TASK run on MgLaCu2 (space group P6_3/mmc), (10-10)-oriented surface, 7.9 Å film finished: WF = 2.37 eV
PET-OMAD-S (machine-learned potential) run on wurtzite-stannite Cu2CdSiSe4, B_Si center, 1 in 4 finished: substitution energy = 0.97 eV
DFT (PBEsol) run on YNi2Zn4, (100) film, about 10 Å thick (on the ordered crystal's own axes), with Mg for the outermost Zn finished: mean nearest-neighbor separation = 2.523 Å, out-of-plane distance between the outermost atoms = 9.393 Å, nearest-neighbour distance from a substitution site to the rest of the slab = 2.659 Å
DFT-LDA run on MnGe4Se5 (space group I4), (110)-oriented surface, 12.3 Å film finished: magnetic moment = 0.50 Bohr magnetons per atom
DFT (PBEsol) run on TiFe2In (space group P4/mmm), (110)-oriented surface, 8.5 Å film (remark: doubtful) finished: WF = 4.49 eV
HSE06 hybrid DFT run on neptunium(II) oxide (space group Fm-3m) (remark: doubtful) finished: computed band gap = 0.00 eV
DFT (PBEsol) run on Ca6PdBi2, (10-10) film, about 7 Å thick (on the ordered crystal's own axes), with Mg for the outermost Ca finished: WF = 3.86 eV
r²SCAN+D3(BJ) run on ordered ScOCl0.5Br0.5 (space group Pmm2), two-dimensional (2D) nanosheet, 3 layers finished: hole effective mass m_h* harmonically averaged over directions = 1.148 mₑ
r²SCAN+rVV10 run on Hf2Ni2AlSb (space group I-42d), (100)-oriented surface, 10.5 Å film finished: ionization potential (IP) = 4.16 eV
r2SCAN meta-GGA run on Ca2PdAu3In2 (space group P3m1), Ba substituting for Ca (14-fold site), 1 in 8 finished: a = 4.714 Å, unit-cell parameter c = 9.303 Å, average distance from the impurity site to the 14 nearest atoms = 3.383 Å, per-atom volume change ΔV/V_0 = 2.744 %
DFT (PBEsol) run on Sr2CaAg2 (space group P4/mbm), Eu_Sr center, 1 in 12 finished: a = 8.255 Å, unit-cell parameter c = 4.553 Å, average distance from the impurity site to the 6 nearest atoms = 3.279 Å, per-atom volume change ΔV/V_0 = -0.701 %
r2SCAN meta-GGA run on cobaltous oxide (space group P6_3mc), (10-10)-oriented surface, 4.7 Å film (remark: not the ground state) finished: magnetic moment = 1.35 Bohr magnetons per atom
HSE06 hybrid DFT run on ordered Zr0.5Ti0.5GeO4 (space group Cm), V_Ge (q = 0) center (6-fold site), 36-atom cell, from the pure elements (remark: doubtful: it includes the strain energy of another functional's geometry) finished: formation enthalpy = 12.51 eV
PET-MAD-S 1.6 (machine-learned potential) run on Ti8PbO9 (space group R3m), far pair finished: pair binding energy (negative = bound) = -0.472 eV
rVV10 run on vanadium trichloride (space group P-31m), Cu_i (q = 0) center, 24-atom cell finished: density of states within about 0.4 eV of the Fermi energy = 0.601 states/eV per atom, degree of spin polarisation around E_F = 99.59 %, total magnetization of the cell = 13 μB, max. atomic spin moment m_s = 1.895 μB
N12 run on nickel gallium oxide (space group Imma), P_O center (next to 3 Ga and 1 Ni), 1 in 16 (remark: not the ground state; doubtful: it includes the strain energy of another functional's geometry) finished: substitution energy = 5.34 eV
TASK run on ZrSnS4 (space group P21/m), sheet, 1 layer finished: CBM depth below vacuum = 4.97 eV
rVV10 run on TaWO4 (space group Cm), sheet, 1 layer finished: density of states within about 0.2 eV of the Fermi energy = 0.374 states/eV per atom
r²SCAN+SOC run on Sc2SbBi (space group Pbcm) finished: computed band gap = 0.00 eV
HSE06 hybrid DFT run on SrZn3 (space group C2/m), (100)-oriented surface, 15.2 Å film finished: density of states within about 0.4 eV of the Fermi energy = 0.443 states/eV per atom
r2SCAN meta-GGA run on LaAuSi (space group P6_3/mmc), La_i (q = 0) center, 24-atom cell finished: density of states within about 0.4 eV of the Fermi energy = 0.447 states/eV per atom
r2SCAN meta-GGA run on PdAu3Al (space group C2/m), (001) surface, 18.4 Å film finished: density of states within about 0.2 eV of the Fermi energy = 0.327 states/eV per atom
DFT-LDA run on Cd2OS (space group Cm), (010) surface, 7.7 Å film (remark: doubtful: it includes the strain energy of another functional's geometry) finished: surface energy per unit area = 0.62 J m⁻²
r²SCAN+rVV10 run on VCr5 (space group Cmmm), (010)-oriented surface, 12.0 Å film finished: density of states within about 0.2 eV of the Fermi energy = 0.702 states/eV per atom
r2SCAN meta-GGA run on Fe5GaAl2 (space group I4/mmm), Al_Ga (q = 0) center, 32-atom cell (remark: doubtful: it relaxed to a cell whose proportions differ from the given one's by over 8%) finished: density of states within about 0.4 eV of the Fermi energy = 0.668 states/eV per atom, degree of spin polarisation around E_F = -43.85 %, total magnetization of the cell = 47.31 μB, max. atomic spin moment m_s = 2.727 μB
HISS run on TiCo (space group Pnma) finished: computed band gap = 0.00 eV [measured: TiCo (Pm-3m): band gap 0 eV (a metal, no gap)]
DFT (PBEsol) run on MgCu2SnTe4 (space group I-42m), Bi_Sn center, 1 in 4 finished: substitution energy = 0.74 eV
HISS run on Y6SbTe3S2 (space group C2/m), (010)-oriented surface, 12.3 Å film finished: WF = 2.82 eV
DFT (PBEsol) run on WAl (space group P4/nmm), (110) surface, 11.5 Å film finished: density of states within about 0.2 eV of the Fermi energy = 0.462 states/eV per atom
PBEsol+DMFT run on TiNi7 (space group P-6m2) finished: maximum long-time d-shell magnetic moment in the paramagnetic phase = 0.257 μB, highest instantaneous on-site magnetic moment of the d electrons = 1.616 μB
DFT (PBEsol) run on TiMo2CrN4 (space group Cm), O_N center (next to 3 Cr and 3 Ti), 1 in 16 (remark: doubtful: the cells may differ in a second way, such as a distortion that only some of them made, so their differences needn't come from the stated change) finished: a = 4.869 Å, length of lattice vector b = 2.811 Å, unit-cell parameter c = 10.89 Å, average distance from the impurity site to the 6 nearest atoms = 2.161 Å, per-atom volume change ΔV/V_0 = 0.029 %
r²SCAN+SOC run on ordered Ga0.4Al0.6 (space group R-3m), Pb_Al center (next to 6 Al and 6 Ga), 1 in 21 (remark: doubtful: it includes the strain energy of another functional's geometry) finished: substitution energy = 1.26 eV